First-principles data

| formula | symmetry | theory | cell volume per atom [A^3/atom] |
|---|---|---|---|
| KNaTiO$_{3}$ | C2/c | AM05 | 14.5 |